{"formula": "PdZn7", "sg": "Fm-3m, #225", "xc": "vdW-DF2", "N(E) within ~0.4 eV of EF [states/eV per atom]": 0.286}
{"formula": "V5Se4", "sg": "I4/m, #87", "xc": "GGA-PBEsol", "N(E) within ~0.4 eV of EF [states/eV per atom]": 0.715}
{"formula": "CaMg2Cu4", "sg": "I4/mcm, #140", "xc": "DFT-LDA", "N(E) within ~0.4 eV of EF [states/eV per atom]": 0.417}
{"formula": "ordered Hf0.125Zr1.875S", "sg": "P3m1, #156", "xc": "HISS", "N(E) within ~0.4 eV of EF [states/eV per atom]": 0.322}
{"formula": "Zr3Te2", "sg": "I4/mmm", "case": "Br substituting for Te, 1 in 10", "xc": "HSE06+D3(BJ)", "N(E) within ~0.4 eV of EF [states/eV per atom]": 0.403}
{"formula": "B2 PdCu", "sg": "Pm-3m", "case": "Re substituting for Cu, 1 in 16", "xc": "HSE", "N(E) within ~0.4 eV of EF [states/eV per atom]": 0.302}
{"formula": "CuGeAsS", "sg": "R3m, #160", "case": "P incorporated on the As sublattice, 6.25% P substitution", "xc": "r2SCAN+D3(BJ)+SOC", "N(E) within ~0.4 eV of EF [states/eV per atom]": 0.084}
{"formula": "ytterbium oxysulfide (Yb2O2S)", "sg": "P-3m1, #164", "case": "neutral Yb vacancy defect, simulation box of 30 atoms", "xc": "r²SCAN", "remark": "doubtful", "N(E) within ~0.4 eV of EF [states/eV per atom]": 3.210}
{"formula": "δ′-niobium nitride", "sg": "P63/mmc, #194", "case": "Rh incorporated on the Nb sublattice, 1 in every 18 substituted", "xc": "HSEsol", "N(E) within ~0.4 eV of EF [states/eV per atom]": 0.133}
{"formula": "L12 AuCu3", "sg": "Pm-3m", "case": "Li substituting for Au, 1 in 8", "xc": "HSE03", "N(E) within ~0.4 eV of EF [states/eV per atom]": 0.230}
{"formula": "Mg2YAg", "sg": "Cmcm, #63", "case": "neutral Y-on-Mg antisite, simulation box of 32 atoms", "xc": "r2SCAN+rVV10", "N(E) within ~0.4 eV of EF [states/eV per atom]": 0.623}
{"formula": "Ba3Hg10In", "sg": "C2/m, #12", "xc": "GGA-PBEsol", "N(E) within ~0.4 eV of EF [states/eV per atom]": 0.490}
{"formula": "ZrIr2Pd", "sg": "P4/mmm", "xc": "optB88-vdW", "N(E) within ~0.4 eV of EF [states/eV per atom]": 0.697}
{"formula": "Hf2Nb4CN5", "sg": "P3m1, #156", "xc": "HSE", "N(E) within ~0.4 eV of EF [states/eV per atom]": 0.240}
{"formula": "ordered In0.5Al0.5Sb", "sg": "Cm, #8", "case": "Pb incorporated on the In sublattice, 1 in every 9 substituted", "xc": "GGA-PBEsol", "N(E) within ~0.4 eV of EF [states/eV per atom]": 0.410}
{"formula": "La3NiIn5", "sg": "P31m, #157", "case": "neutral Ni-on-In antisite (9-fold site), simulation box of 27 atoms", "xc": "HSE", "N(E) within ~0.4 eV of EF [states/eV per atom]": 0.415}
{"formula": "HfZr3CN3", "sg": "P4mm, #99", "case": "neutral Zr-on-Hf antisite, simulation box of 32 atoms", "xc": "GGA-PBEsol", "N(E) within ~0.4 eV of EF [states/eV per atom]": 0.290}
{"formula": "MgAg6Bi", "sg": "P-6m2, #187", "xc": "HSEsol", "N(E) within ~0.4 eV of EF [states/eV per atom]": 0.299}
{"formula": "Ga6N5Sb", "sg": "Pm", "case": "neutral Ga vacancy (site 3 of 6), 24-atom cell", "xc": "GGA-PBEsol", "N(E) within ~0.4 eV of EF [states/eV per atom]": 0.114}
{"formula": "BaCa2Mg2In2", "sg": "R-3m", "case": "Sn substituting for In, 1 in 8", "xc": "vdW-DF-C09", "N(E) within ~0.4 eV of EF [states/eV per atom]": 0.536}
{"formula": "β-CoGa", "xc": "MS-PBEl", "N(E) within ~0.4 eV of EF [states/eV per atom]": 0.579}
{"formula": "L21 NbRu2Al", "case": "Ir incorporated on the Ru sublattice, 1 in every 16 substituted", "xc": "r²SCAN", "N(E) within ~0.4 eV of EF [states/eV per atom]": 0.316}
{"formula": "Mn2Ni4Au2N", "sg": "I4/mmm, #139", "xc": "OFR2", "remark": "not the ground state", "N(E) within ~0.4 eV of EF [states/eV per atom]": 0.605, "spin polarisation of the electronic states near the Fermi level [%]": -13.43, "maximum local spin moment [μB]": 3.504}
{"formula": "Sr4Fe4O11", "sg": "Cmmm, #65", "case": "S incorporated on the O sublattice (site 1 of 3), 1 in every 22 substituted", "xc": "SCAN+rVV10", "remark": "not the ground state", "N(E) within ~0.4 eV of EF [states/eV per atom]": 0.147, "spin polarisation of the electronic states near the Fermi level [%]": -48.71, "total spin moment per cell [μB]": 33.55, "maximum local spin moment [μB]": 3.971}
{"formula": "NbWIr3Co3", "sg": "Amm2", "xc": "r²SCAN", "N(E) within ~0.4 eV of EF [states/eV per atom]": 0.539, "spin polarisation of the electronic states near the Fermi level [%]": -21.80, "maximum local spin moment [μB]": 1.327}
{"formula": "cubic iron(II,III) oxide", "case": "Pb incorporated on the Fe sublattice (4-fold site), 16.7% Pb substitution", "xc": "GGA-PBEsol", "N(E) within ~0.4 eV of EF [states/eV per atom]": 0.750, "spin polarisation of the electronic states near the Fermi level [%]": -37.87, "total spin moment per cell [μB]": 22.1, "maximum local spin moment [μB]": 3.724}
{"formula": "ordered YTe0.5Se0.5", "sg": "P63/mmc, #194", "case": "P incorporated on the Se sublattice, 1 in every 8 substituted", "xc": "HSE", "N(E) within ~0.4 eV of EF [states/eV per atom]": 0.274}
{"formula": "Pd4Zn2GaSn", "sg": "P4/mmm", "case": "neutral Pd vacancy, 32-atom cell", "xc": "r²SCAN", "N(E) within ~0.4 eV of EF [states/eV per atom]": 0.345}
{"formula": "Fe3Sn2Ge", "sg": "P6/mmm, #191", "case": "In incorporated on the Ge sublattice, 1 in every 6 substituted", "xc": "revTPSS", "remark": "not the ground state", "N(E) within ~0.4 eV of EF [states/eV per atom]": 0.681, "spin polarisation of the electronic states near the Fermi level [%]": -17.63, "maximum local spin moment [μB]": 2.236}
{"formula": "Sr2ZnAl3", "sg": "Cm, #8", "xc": "r2SCAN+SOC", "N(E) within ~0.4 eV of EF [states/eV per atom]": 0.412}
{"formula": "WTlOBr4", "sg": "P-1, #2", "case": "P incorporated on the O sublattice, 1 in every 4 substituted", "xc": "HSE", "N(E) within ~0.4 eV of EF [states/eV per atom]": 0.302}
{"formula": "Ca2Cu3Ge", "sg": "P63/mmc, #194", "xc": "r²SCAN", "N(E) within ~0.4 eV of EF [states/eV per atom]": 0.394}